First-principles data

Si(110), with one H on each top Si atom, etch step (*Si)SiF3 + HF(g) + NH3(g) → *SiH + NH3(g) + SiF4(g) (HF breaking the last Si-Si back bond, with NH3 as the proton's relay; once the site has reacted with 2 HF), 1.25 nm² cell by HSE06-D3(BJ)//r2SCAN+rVV10 (remark: r2SCAN+rVV10 missed its lab check on barriers; may include the relief of strain in an etched pit) → reverse barrier (from the adsorbed products) 2.50 eV
oxygen vacancy near the a-HfO₂/a-In₂O₃ interface, 6.5 Å into the amorphous In2O3 from interface 1, total charge +2, reaction: H in the O vacancy + H on a nearby anion → the vacancy + H2 by hybrid DFT (HSE06) (remark: one path at one site in one model; may include a change elsewhere in the stack; the products have a lower arrangement; not checked against measurements) → reverse barrier 0.59 eV
chlorinated m-HfO₂(1̄11), Cl areal density 9.2 × 10¹⁴ cm⁻², ligand transfer Cl* + BBr3 → Br* + BClBr2, which hands Br to a top Hf atom (originally bonded to 4 O and 3 Cl), 1.31 nm² cell by r2SCAN+rVV10 (remark: this method missed its lab check on barriers; a far lower form of the product probably exists; a lower path may exist; includes the strain of a crowded layer) → reverse barrier (from the adsorbed products) 1.56 eV
fluorinated wurtzite ZnO(0001), with 5.6 bridging F per nm², etch step *ZnF2 + *O + HF(g) + H2O(g) → *ZnF2-F + *O-H + H2O(g) (HF splitting its H-F bond over ZnF2 and O, with H2O as the proton's relay), 1.08 nm² cell by HSE06-D3(BJ)//r2SCAN+rVV10 (remark: not checked against measurements; a higher saddle may lie on the way; other bonds change too; the barrier may be largely the molecule's release from another site; the polar slab has an unscreened field; the product isn't quite the equation's) → reverse barrier (from the adsorbed products) 1.16 eV